First-principles data

Formula; Symmetry; System; Method; Remark; Result
Ba-doped polar orthorhombic Hf0.5Zr0.5O2 (Pca2₁) with Ba on 3.12% of cation sites and charge-compensating vacancies on 1.56% of O sites; -; (001) epitaxial film, biaxial strain of 0%, alloy modelled by one Zr16Hf15BaO63 SQS, spatially uniform switching by oxygen transit through the metal planes, via Pbcm; LDA; not checked against measurements; "ferroelectric switching barrier 144.2 meV per formula unit; energy difference between the reversed and initial states at fixed dopant positions 0.5 meV per formula unit; switched charge density along c divided by two (Ps) 63.8 μC/cm²"
V_N defect in the interface region of Si3N4 on GaN(1-100); -; 4.4 Å deep in GaN, measured from interface 2, 4-fold coordinated by Ga; HSE06; "one site in one model; shallow levels aren't counted"; "stable charge state q at EF = EV (GaN) 1 e; favored charge state under n-type-limit conditions, EF = EC of GaN -1 e"
Rh(CH2CHCH2)(CO)2 + N2O → RhO(CH2CHCH2)(CO)2 + N2 (O transfer, gas phase); -; -; ωB97M-V//ωB97X-D3(BJ); -; "Eckart tunnelling correction κ for the highest-energy TS at 100 °C 1.4; Eckart tunnelling correction κ for the highest-energy TS at 200 °C 1.2; Eckart tunnelling correction κ for the highest-energy TS at 300 °C 1.1; Eckart tunnelling correction κ for the highest-energy TS at 400 °C 1.1"
pristine Co(0001); -; "surface Co atom (bonded to H and 9 Co, and to Si of the adsorbate; 0.1 Å above the adsorbate-free surface's top heavy atom; one of 3 alike) beside the adsorbed product of the step SiH3* → SiH2* + H* (earlier: SiH4 dissociates at its bond to H), adsorbed at an areal density of 1.19/nm²"; RPBE ΔSCF on r2SCAN+rVV10 geometries; "its lab check passed, but had no case like this; its calibration, in a metal, may not carry over; the product may have lower forms; about the mean of a spin-split line"; Co 2p3/2 core-level binding energy relative to EF (calibrated against one experimental peak) 778.25 eV
wet etching of the Si-N bond in Si(NH2)2-NH of the ring cluster Si(NH2)2NH(SiH2NH)3 (silicon nitride model) by HF and H3O⁺; -; 3 additional explicit water molecules, 1 M preassociated etchant, associative pathway; ωB97M-V/SMD//B3LYP-D4; this method missed its lab check; "electronic energy of the third intermediate (an adduct) with respect to the isolated reactants -168.4 kJ mol⁻¹; electronic energy of the fourth transition state relative to the separated reactants (Si-F forms) -131.9 kJ/mol; ΔE(INT4, adduct) vs. separated reactants -226.5 kJ mol⁻¹; ΔE_elec(separated reactants → TS5, Si–N bond breaking) -177.3 kJ mol⁻¹; ΔEel(separated reactants → product complex) -231.8 kJ mol⁻¹"
β-Ga2O3; -; S substituting for O (S_O), charge +1, spin 1/2, on the O site with 3 Ga at a mean 1.91 Å, about C1 symmetry, nucleus: Ga with 4 O at 1.82 to 1.87 Å, 2.98 Å from the atom with the most spin; DD-PBE0 on HSE06 geometries; this charge is never the stable one; "⁶⁹Ga quadrupole coupling constant 15.6 MHz; N↑ − N↓ in the atom's Voronoi cell -0.004 electrons"
amorphous In-Ga-Zn oxide (In:Ga:Zn = 3:2:1); -; "O atom (bonded to 2 In and 2 Zn; to 3 In and 2 Zn without the defect; 3.05 Å from the defect) at an O vacancy (charge +2; the missing O was bonded to 3 In and 1 Zn; nearest metals In at 2.3 Å, In at 2.3 Å, Zn at 2.5 Å, In at 2.5 Å and Ga at 3.4 Å)"; r2SCAN; "such values missed their lab check; a learned potential made the glass; includes a lasting rearrangement of the glass"; "NQCC C_Q for ¹⁷O -3.79 MHz; asymmetry parameter η of the electric field gradient tensor 0.65"
[Ce(C3H3O4)(H2O)7]3+ = [Ce(C3H3O4)(OH)(H2O)6]2+ + H+ (aqueous); -; ligand, in any protonation state: malonate; ωB97M-V/SMD//B3LYP-D4 with 12 explicit outer waters; "this method missed its lab check; the method's mean absolute error on like measurements is 1.6 log units"; "pKa value at 25 °C 1.9; ΔrG° at 25 °C 10.6 kJ mol⁻¹"
oxygen interstitial close to the amorphous Al2O3/amorphous SiO2 interface; -; in a-Al2O3, 3.4 Å from interface 1, nearest neighbours 1 O + 1 Si (q = +1) and 2 Si (q = -2); r2SCAN; "one site in one model; shallow levels aren't counted; includes a wider rearrangement of the stack; the defect moves or rebonds away from this site"; "equilibrium trap charge state with EF at Ev of a-Al2O3 0.00 e; most stable charge state when EF lies at the CBM of a-Al2O3 -2 e"
amorphous HfO2 with 6.7 OH per nm², then modified (OH replaced by Br: 0.8 per nm²); -; recoil ejection of HfBr from the surface, kick along the outward normal to the group HfBr as a whole, which has 6 Hf-O bonds to the surface and whose Hf lies 2.37 Å below the highest atom, 1.19 nm² cell at 0 K, one trajectory after a recoil of 15.79 eV; r2SCAN molecular dynamics; "may be off, as the trajectory didn't conserve energy well; a learned potential made the glass"; "potential energy change at 150.11 fs 8.35 eV; potential energy change at 184.43 fs 9.49 eV; potential energy change at 214.43 fs 10.06 eV; potential energy change at 243.85 fs 9.64 eV; potential energy change at 274.93 fs 10.17 eV"
a single Ni adatom on monolayer MoTe2; -; -; PBEsol; "the same calculation in r2SCAN+rVV10 missed its lab check on metal adatoms; the adatom is metastable, as it's lower once it enters or rearranges the surface"; adatom adsorption energy E_ads (gas-phase atom as zero, negative if bound) -3.671 eV
Ce-doped monoclinic ZrO2 (P21/c) with 12.5% of cation sites substituted; -; polar-phase (001) in-plane lattice, ε∥ = 0%, this phase in its lowest-energy epitaxial orientation, single quasirandom Zr28Ce4O64 supercell; HSE06 on r2SCAN+rVV10 geometries; not checked against measurements; "highest occupied state relative to that of the polar Pca2_1 film (anion alignment) -0.11 eV; CBM relative to the polar Pca21 film's CBM, anion-aligned 0.09 eV"
amorphous In-Zn oxide (In:Zn = 1:5); -; "In atom (bonded to 4 O and 1 H; to 5 O without the defect; 1.87 Å from the defect) at interstitial H (charge -1; as H on metal; nearest metals Zn at 1.7 Å, In at 1.9 Å, Zn at 2.7 Å, Zn at 2.8 Å and Zn at 3.0 Å)"; LAK on r2SCAN geometries; "such values missed their lab check, which had only other elements; a learned potential made the glass; usually not the lowest form at this charge; includes a lasting rearrangement of the glass"; ¹¹⁵In NMR quadrupolar coupling parameter C_Q 225 MHz
C-type Y2O3; -; complex of F substituting for O and Ge substituting for Y (F_O–Ge_Y), charge -1, spin 1/2, on the Y site with 6 O at a mean 2.28 Å, about C1 symmetry, nucleus: O with 3 Y at 2.18 to 2.20 Å, 3.18 Å from the atom with the most spin; HSE06; -; "smallest-magnitude principal value of the ¹⁷O hyperfine tensor -8.46 MHz; principal component of A(¹⁷O) with the second-largest magnitude -8.59 MHz; ¹⁷O principal hyperfine coupling constant (largest in magnitude) -16.5 MHz; A_iso^core(¹⁷O) 2.00 MHz"
sapphire (Al2O3); -; Pd substituting for Al (Pd_Al), charge -2, spin 1/2, about C1 symmetry, nucleus: O with 3 Al at 1.77 to 1.86 Å and 1 Pd at 2.10 Å, 2.1 Å from the atom with the most spin; HSE06; -; "smallest-magnitude principal value of the ¹⁷O hyperfine tensor -10.9 MHz; principal component of A(¹⁷O) with the second-largest magnitude -11.5 MHz; ¹⁷O principal hyperfine coupling constant (largest in magnitude) -28.6 MHz; A_iso^core(¹⁷O) 3.89 MHz"
the reaction Rh(Me-amd)(CO)2* → Rh(CH3NC(CH3)NCH2)(CO)2* + H* on Rh(111) precovered with 6.4 CH3 per nm²; -; 1.57 nm² cell, Me-amd: N,N'-dimethylacetamidinate; harmonic transition-state theory on RPBE//rev-vdW-DF2; "any barrier to entering the layer is left out; may be too fast, as any rise to the separated fragments isn't counted"; log₁₀ of the reaction probability per gas-surface collision at 300 °C, without blocking by the layer -19.2
tetragonal P42/nmc HfO2 with Ce substituting 12.5% of the cations; -; polar-phase (001) in-plane lattice, ε∥ = 0%, this phase in its lowest-energy epitaxial orientation, single quasirandom Hf28Ce4O64 supercell; r2SCAN+rVV10; "this method missed its lab check; the tetragonal cell is distorted, and is tetragonal only on average"; energy referenced to the polar Pca21 film 53.5 meV per formula unit
Pd2Al3 intermetallic; P-3m1; isolated [0001] nanowire with a diameter of 0.82 nm, made, 17 atoms/cell, cell formula Al10Pd7; PBEsol on rescaled r2SCAN geometries; this method missed its lab check on elements' work functions; work function Φ 4.45 eV
amorphous HfO2 on amorphous In3GaZn2O8; -; "O atom (bonded to 1 H at 0.97 Å, 2 Hf at 2.17 to 2.27 Å and 1 Zn at 2.22 Å; bonded to the added H; 1.2 Å into the amorphous HfO2 from the interface) at an O vacancy with added H (charge +1; 0.4 Å into the amorphous HfO2 from the interface) in a stack"; HSE06 ΔSCF; "atoms' shifts narrowly missed their lab check; one small model of the interface; atoms move off their sites; the passivant doesn't stay bonded at the defect"; O 1s XPS peak shift toward higher binding energy from the average position inside the amorphous HfO2 before the defect is introduced 1.45 eV
clean GaN(10-10) slab; -; "surface Ga atom (bonded to 3 N, and to N of the adsorbate; 0.1 Å below the adsorbate-free surface's top heavy atom) beside intact adsorbed HNMe2, adsorbed at an areal density of 1.01/nm²"; r2SCAN+rVV10; -; "minimum bond distance r_min(Ga–N) 1.85 Å; maximum Ga–N bond length 1.95 Å; Ga–N(ads) bond length 2.05 Å"
4H-SiC(0001)/Al2O3 interface structure; -; "O atom (bonded to 1 H at 0.97 Å, 1 Si at 1.73 Å and 1 Al at 1.93 Å; bonded to the added H; 0.8 Å into the amorphous Al2O3 from the interface at the Si face (0001) of 4H-SiC) at interstitial H (charge +1; 1.2 Å into the amorphous Al2O3 from the interface at the Si face (0001) of 4H-SiC) in a stack"; r2SCAN ΔSCF on HSE06 geometries; "atoms' shifts narrowly missed their lab check; one small model of the interface"; O 1s XPS peak shift toward higher binding energy from the average position inside the amorphous Al2O3 before the defect is introduced 1.82 eV
amorphous In-Ga-Zn oxide (In:Ga:Zn = 1:3:6); -; "O atom (neighbours Ga at 1.82 Å (which has 4 O), Ga at 1.90 Å (3 O), Zn at 1.97 Å (4 O); 2.62 Å from the defect) at an O vacancy holding one H (charge +1; as H on metal; the missing O was bonded to 1 Ga and 2 Zn; nearest metals Zn at 1.8 Å, Ga at 1.8 Å, Ga at 2.8 Å, Zn at 2.9 Å and Zn at 3.4 Å)"; HSE06 ΔSCF on r2SCAN geometries; "not checked against measurements; a learned potential made the glass; without the cell's charged background, about 0.2 eV higher per unit of positive charge"; EB(O 1s) − ⟨EB(O 1s, defect-free film)⟩ -0.07 eV
amorphous In-Ga oxide (In:Ga = 1:2); -; In atom (bonded to 6 O at 2.12 to 2.19 Å), defect-free, quenched sample 6; LAK on r2SCAN geometries; "such values missed their lab check, which had only other elements; a learned potential made the glass"; ¹¹⁵In NMR quadrupolar coupling parameter C_Q 103 MHz
oxygen interstitial close to the amorphous Al2O3/amorphous InGa3Zn2O8 interface; -; 1.9 Å into the amorphous InGa3Zn2O8 from interface 1, bonded to 2 Ga + 1 Zn at charge +1, bonded to 1 Ga + 1 In + 1 Zn at charge -2; HISS; "one site in one model; a metastable level in HSE06; includes a wider rearrangement of the stack; the defect moves or rebonds away from this site; not converged with the cell's size; its depth differs with its charge; the same calculation in HSE06 missed its lab check"; defect level (-1/-2) above EV of a-InGa3Zn2O8 1.36 eV
OH-terminated bixbyite In2O3(111) with a bridging OH density of 3.4 nm⁻²; -; "Sn atom (in C4H13N2OSn; bonded to O and 2 N, and to 2 O of the surface) of the adsorbed product of the step O-Sn(NMe2)3* + H2O → O-Sn(NMe2)2(OH)* + HNMe2 (earlier: Sn(NMe2)4 binds at O-H and loses NMe2 as HNMe2), adsorbed at an areal density of 0.56/nm²"; r2SCAN ΔSCF on r2SCAN+rVV10 geometries; "its lab check passed, but had no case like this; its calibration, in a metal, may not carry over; the product may have lower forms"; Sn 3d5/2 binding energy (referenced to the vacuum level of the adsorbate-free surface, calibrated to one measured line) 490.38 eV
BN; F-43m; complex of C substituting for B and C substituting for N (C_B–C_N), ground-state structure at each charge state q; HSE06; not checked against measurements; "algebraically smallest eigenvalue of Pij, the elastic dipole tensor, in the 0 charge state (positive if the crystal expands) 0.3 eV; intermediate eigenvalue of the elastic dipole tensor in charge state 0 (positive for lattice expansion) 0.6 eV; largest principal value of the elastic dipole tensor in charge state 0 (positive for lattice expansion) 0.6 eV"
single oxygen vacancy near the interface between (100)-oriented orthorhombic HfO2 and the amorphous Al2O3 beneath it; -; 0.1 Å into the amorphous Al2O3 from interface 2, at a site bonded to 2 Al + 2 Hf, Fermi level at the VBM of orthorhombic HfO2, against O2 molecules; HSE06; "one site in one model; a lower structure may be missing; not checked against measurements"; E^f (q = +2) -2.70 eV
free-standing (101) slab of monoclinic (P21/c) ZrO2 with 8 cation layers; -; after adsorption of 3 H2O per 42 Å² on each of the two surfaces; r2SCAN+rVV10; not checked against measurements; "average bond length in cation layer 1 from the surface (averaged over both surfaces) 2.111 Å; average bond length in cation layer 2 from the surface (averaged over both surfaces) 2.146 Å; average bond length in cation layer 3 from the surface (averaged over both surfaces) 2.141 Å; average bond length in cation layer 4 from the surface (averaged over both surfaces) 2.141 Å"
TiO2-terminated (001) surface of tetragonal SrTiO3, bare before adsorbing 14.9 HF per nm²; -; removal of one surface atom as H2O(g), 1.21 nm² slab cell; RPBE//r2SCAN+rVV10; "not checked against measurements; a rebuilt layer, which a real surface needn't reach; an upper bound"; lowest removal energy found among the sites, with any ligands supplied by the surface 0.57 eV
pristine Ir(111); -; ordered monolayer of the phosphonic acid C6H7O3P (R-PO(OH)2 → RPO3* + H2, R = phenyl), 5.24 molecules/nm², 2 per cell; BEEF-vdW on rev-vdW-DF2 geometries; "this kind of calculation missed its lab check; such changes were mostly too negative"; work function change upon coating -1.98 eV
the gas-phase protolysis RuCl4 + HCOOH → Ru(HCOO)Cl3 + HCl; -; -; PBE0-D3(BJ)//ωB97X-D3(BJ) (ωB97X-V for some structures); "the same calculation in ωB97M-V missed its lab check on transition metals' reaction enthalpies; a ground state's spin is unsure"; molar reaction enthalpy ΔrH at T = 298 K 20.1 kJ mol⁻¹
reaction Ru(hfac)2(CO)2(g) + 6 (CH3)2NNH2(g) → Ru(s) + 6 CH3NCH2(g) + 6 HCN(g) + 6 CO(g) + H2(g) + 12 HF(g); -; hfac: hexafluoroacetylacetonate; r2SCAN+rVV10//rev-vdW-DF2; this method missed its lab check, putting depositions too far uphill; "ZPE-uncorrected reaction energy (electronic energies only) 13.35 eV; reaction free energy ΔG(T = 200 °C, pi = 1 bar for each gas) -7.04 eV; reaction free energy ΔG(T = 300 °C, pi = 1 bar for each gas) -10.82 eV; reaction free energy ΔG(T = 400 °C, pi = 1 bar for each gas) -14.60 eV"